Computed values

| compound | space group | system | functional | substitution energy E$_{sub}$ [eV] |
|---|---|---|---|---|
| In2GeSiO7 | Cm | Cd substituting for In, 1 in 6 | r2SCAN | 3.4 |